formula  space group  method  volume [Å³ per atom]
V₃SiC₂  #194  r2SCAN  10
Ca2LaTaO6  Pc  HSE06  14